Simulation summary

Q: What does r2SCAN give for a vanadium atom occupying a Si lattice site in TaSi$_{2}$ [P3$_{2}$12] (1-in-18 replacement)?
A: The substitution energy is 1.27 eV.

Task: estimate the SevenNet-0 (machine-learned potential) result for a Cd atom occupying an In lattice site (site 2 of 4) in In$_{4}$AlPSb$_{4}$ [Cm] (1-in-12 replacement).
Answer: substitution energy -0.06 eV

Q: What does r2SCAN+D3(BJ) give for Zn substituting for Hf in HfS3 [P21/m] (1 in 12)?
A: The substitution energy is 5.91 eV.

Q: What does N12 give for a substitutional N atom in black P [Cmce] (1-in-24 replacement) (remark: doubtful: it includes the strain energy of another functional's geometry)?
A: The substitution energy is 0.87 eV.

Q: What does r2SCAN give for an In atom occupying a Zn lattice site (next to 4 Al, 4 Ta and 4 Zn) in Ta$_{2}$Zn$_{3}$Al$_{3}$ [Pmmm] (1-in-12 replacement)?
A: The substitution energy is 1.09 eV.

Task: estimate the PBEsol result for Se substituting for Ga in InGaZnO4 [R3m] (1 in 4).
Answer: substitution energy 5.31 eV

Q: What does LDA give for a Lu atom occupying a Ti lattice site in Cu3Au-type TiPt$_{3}$ (1-in-8 replacement) (remark: doubtful: it includes the strain energy of another functional's geometry)?
A: The substitution energy is -1.02 eV.

Q: What does optB88-vdW give for Pb substituting for Bi in Sc4BiAs2 [P21/m] (1 in 4) (remark: doubtful: it includes the strain energy of another functional's geometry)?
A: The substitution energy is 0.60 eV.

Q: What does LDA give for an Au atom occupying a Pt lattice site (13-fold site) in Mg$_{5}$Pt$_{6}$Al [Immm] (1-in-12 replacement) (remark: doubtful: it includes the strain energy of another functional's geometry)?
A: The substitution energy is 0.74 eV.

Task: estimate the PET-OMat-S (machine-learned potential) result for an I atom occupying a Se lattice site (next to 3 Ag, 1 Bi and 2 Sb) in Ag$_{2}$BiSbSe$_{4}$ [Imma] (1-in-16 replacement).
Answer: substitution energy 0.37 eV

Q: What does rev-vdW-DF2 give for Co substituting for Ru (next to 4 Mo, 4 Ni and 4 Ru) in MoRu4Ni3 [Pmm2] (1 in 16) (remark: doubtful: it includes the strain energy of another functional's geometry)?
A: The substitution energy is 0.05 eV.

Task: estimate the r2SCAN+rVV10 result for Hf substituting for Sn in rock-salt SnTe [Fm-3m] (1 in 16).
Answer: substitution energy 0.42 eV

Q: What does PET-MAD-S 1.6 (machine-learned potential) give for an In atom occupying a Ge lattice site in ThFe$_{2}$Ge$_{2}$ [I4/mmm] (1-in-10 replacement)?
A: The substitution energy is 2.05 eV.

Q: What does HSE06 give for Sn substituting for Al (next to 4 P) in Al4P3As [P-4m2] (1 in 16) (remark: doubtful)?
A: The substitution energy is 2.42 eV.

Task: estimate the SevenNet-l3i5 (machine-learned potential) result for Nb substituting for Ru in B2 TiRu [Pm-3m] (1 in 16).
Answer: substitution energy 1.89 eV

Task: estimate the HSE06 result for a Hf atom occupying an Y lattice site in Y$_{2}$BiO$_{2}$ [I4/mmm] (1-in-10 replacement) (remark: doubtful: it includes the strain energy of another functional's geometry).
Answer: substitution energy 1.14 eV

Task: estimate the PBEsol result for a vanadium atom occupying a Ti lattice site in TiAlN [I$\bar{4}$m2] (1-in-10 replacement).
Answer: substitution energy 0.56 eV

Task: estimate the MACE-MPA-0 (machine-learned potential) result for Sb substituting for C (5-fold site) in rhombohedral Al4C3 [R-3m] (1 in 27).
Answer: substitution energy 4.85 eV

Task: estimate the PET-MAD-S 1.6 (machine-learned potential) result for a Sr atom occupying a Ca lattice site in CaYSc$_{2}$Se$_{4}$ [P2/m] (1-in-4 replacement).
Answer: substitution energy 0.11 eV

Q: What does rVV10 give for Bi substituting for Hf in HfTe [P4/nmm] (1 in 16)?
A: The substitution energy is 1.63 eV.

Task: estimate the rMS-RPBEl result for an As atom occupying an O lattice site (site 2 of 2) in Ag$_{4}$TeO$_{4}$S [P2$_{1}$3] (1-in-16 replacement) (remark: doubtful: it includes the strain energy of another functional's geometry).
Answer: substitution energy 3.02 eV

Q: What does HSE06 give for P substituting for O (3-fold site) in M-type LuTaO4 [C2/c] (1 in 16)?
A: The substitution energy is 7.77 eV.

Q: What does PET-OMat-S (machine-learned potential) give for a Cd atom occupying a Tl lattice site in Tl$_{2}$ZrBr$_{6}$ [R$\bar{3}$] (1-in-8 replacement) (remark: doubtful: it includes the strain energy of another functional's geometry)?
A: The substitution energy is 1.15 eV.

Task: estimate the r2SCAN+rVV10 result for a Pt atom occupying a Cu lattice site in Pd$_{3}$CuGa$_{2}$ [P4/mmm] (1-in-4 replacement).
Answer: substitution energy 0.14 eV

Task: estimate the r2SCAN+SOC result for an In atom occupying an Ag lattice site in Ba$_{3}$Pd$_{7}$Ag$_{2}$ [C2/m] (1-in-6 replacement) (remark: doubtful: it includes the strain energy of another functional's geometry).
Answer: substitution energy -0.69 eV

Q: What does rev-vdW-DF2 give for a Hf atom occupying a Zr lattice site in Zr$_{2}$ZnN [R$\bar{3}$m] (1-in-14 replacement) (remark: doubtful: it includes the strain energy of another functional's geometry)?
A: The substitution energy is -0.13 eV.

Task: estimate the r2SCAN result for a Cd atom occupying an In lattice site (site 4 of 4) in Ca$_{2}$LaIn$_{9}$ [P4/mmm] (1-in-18 replacement).
Answer: substitution energy 0.22 eV

Task: estimate the HSE06 result for a Te atom occupying a Cl lattice site in Na$_{3}$InCl$_{6}$ [R$\bar{3}$] (1-in-18 replacement).
Answer: substitution energy 2.98 eV

Q: What does PET-OMAD-S (machine-learned potential) give for Hf substituting for Sc in MgLaSc2Pd4 [R-3m] (1 in 8)?
A: The substitution energy is 0.47 eV.

Task: estimate the HSE06 result for Sb substituting for As (site 1 of 2) in a sheet of As3Se4 (1 in 12).
Answer: substitution energy -0.24 eV

Task: estimate the rVV10 result for Al substituting for Zn (site 3 of 4) in MgZn2O3 [Amm2] (1 in 8).
Answer: substitution energy -2.49 eV

Task: estimate the HSE06 result for a Hf atom occupying a Ti lattice site in Ti$_{2}$RuAu [P4/mmm] (1-in-16 replacement) (remark: doubtful: the cells may differ in a second way, such as a distortion that only some of them made, so their differences needn't come from the stated change).
Answer: substitution energy -0.25 eV